1. monoclinic hafnia (P2₁/c), substitutional cadmium impurity at the hafnium site, charge -1, spin 1/2, about C1 symmetry, nucleus: O with 3 Hf at 2.07 to 2.15 Å, 2.39 Å from the atom with the most spin: DD-PBE0 on HSE06 geometries (remark: this charge is never the stable one) isotropic hyperfine interaction with the oxygen-17 nucleus -30.5 MHz, anisotropic ¹⁷O hyperfine coupling constant b (A∥ = a + 2b) -31.7 MHz, eQV_zz/h at the ¹⁷O nucleus -2.61 MHz, site spin magnetisation (Voronoi-cell integration) 0.189 electrons
2. corundum (aluminum oxide), substitutional chromium impurity at the aluminum site, charge -2, spin 5/2, about C3 symmetry, nucleus: O with 3 Al at 1.78 to 1.87 Å, 2.5 Å from the atom with the most spin, mean of 3 alike: r2SCAN on HSE06 geometries (remark: in a test radical the isotropic part was over 25% off the all-electron value) isotropic hyperfine interaction with the oxygen-17 nucleus -10.6 MHz, anisotropic ¹⁷O hyperfine coupling constant b (A∥ = a + 2b) -1.20 MHz
3. beta-gallium(III) oxide (C2/m), pair made of a substitutional iron impurity at the gallium site and a substitutional magnesium impurity at the gallium site, charge 0, spin 2, on the Ga site with 6 O at a mean 2.00 Å and the Ga site with 6 O at a mean 2.00 Å, about C1 symmetry, nucleus: O with 2 Ga at 1.83 to 1.84 Å and 1 Fe at 1.97 Å, 1.97 Å from the atom with the most spin: PBEsol on HSE06 geometries isotropic hyperfine interaction with the oxygen-17 nucleus -25.0 MHz, anisotropic ¹⁷O hyperfine coupling constant b (A∥ = a + 2b) -2.25 MHz, eQV_zz/h at the ¹⁷O nucleus 5.34 MHz, site spin magnetisation (Voronoi-cell integration) 0.170 electrons
4. cubic yttria (Ia3̄), pair made of a substitutional germanium impurity at the yttrium site and a hydrogen interstitial defect, charge +1, spin 1/2, on the Y site with 6 O at a mean 2.28 Å, about C1 symmetry, nucleus: O with 1 Ge at 1.82 Å and 3 Y at 2.32 to 2.47 Å, 1.82 Å from the atom with the most spin: HSE06 hybrid DFT (remark: this charge is never the stable one) isotropic hyperfine interaction with the oxygen-17 nucleus -41.6 MHz, anisotropic ¹⁷O hyperfine coupling constant b (A∥ = a + 2b) -13.9 MHz, eQV_zz/h at the ¹⁷O nucleus -4.81 MHz, asymmetry of the EFG tensor 0.32, site spin magnetisation (Voronoi-cell integration) 0.081 electrons, s-orbital spin population in the atom's PAW sphere 0.005 electrons
5. monoclinic zirconium dioxide (P2₁/c), pair made of a substitutional carbon impurity at the oxygen site and a substitutional scandium impurity at the zirconium site, charge 0, spin 1/2, on the O site with 3 Zr at a mean 2.09 Å, about C1 symmetry, nucleus: O with 4 Zr at 2.12 to 2.30 Å, 2.64 Å from the atom with the most spin: PBEsol on HSE06 geometries (remark: this charge is never the stable one) isotropic hyperfine interaction with the oxygen-17 nucleus -15.9 MHz, anisotropic ¹⁷O hyperfine coupling constant b (A∥ = a + 2b) -4.96 MHz, eQV_zz/h at the ¹⁷O nucleus -0.78 MHz, site spin magnetisation (Voronoi-cell integration) 0.039 electrons
6. alpha-quartz SiO2 (P3221), Ge on Si's site next to Zr on Si's site, charge -1, spin 1/2, about C1 symmetry, nucleus: O with 1 Si at 1.59 Å and 1 Ge at 1.83 Å, 1.83 Å from the atom with the most spin: DD-PBE0 on HSE06 geometries (remark: a lower, rearranged state exists) isotropic hyperfine interaction with the oxygen-17 nucleus -145 MHz, anisotropic ¹⁷O hyperfine coupling constant b (A∥ = a + 2b) -20.0 MHz, eQV_zz/h at the ¹⁷O nucleus -4.68 MHz, site spin magnetisation (Voronoi-cell integration) 0.129 electrons
7. HfZrO₄ (HZO) (Pc), pair made of a substitutional aluminum impurity at the hafnium site and a substitutional titanium impurity at the hafnium site, polar orthorhombic phase, Hf and Zr in alternate (001) planes, charge -2, spin 1/2, about C1 symmetry, nucleus: O with 2 Zr at 2.09 to 2.22 Å, 1 Al at 2.10 Å and 1 Ti at 2.12 Å, 2.12 Å from the atom with the most spin: r2SCAN on HSE06 geometries (remark: in a test radical the isotropic part was over 25% off the all-electron value) isotropic hyperfine interaction with the oxygen-17 nucleus -0.19 MHz, anisotropic ¹⁷O hyperfine coupling constant b (A∥ = a + 2b) -2.07 MHz